Simulation summary

When cubic RhPSe (No. 198) is calculated with vdW-DF2, the lowest zone-center optical phonon frequency (negative if imaginary) is 129.4 cm^-1.

When cubic TiMoNbIr (No. 216) is calculated with SevenNet-0 (machine-learned potential), the speed of sound (longitudinal, polycrystalline) is 4.958 km/s, the polycrystalline transverse sound velocity is 1.627 km/s and the Debye temperature derived from elastic moduli is 219.4 K.

We ran r2SCAN on tetragonal KNa3Te2 (No. 115) (in the unit cell of KNa3Se2) and found that its theoretical Eg (direct) is 3.169 eV.

We ran PBEsol on orthorhombic BaYZn4 (No. 71) and found that its density of states within about 0.2 eV of the Fermi energy is 0.822 states/eV per atom.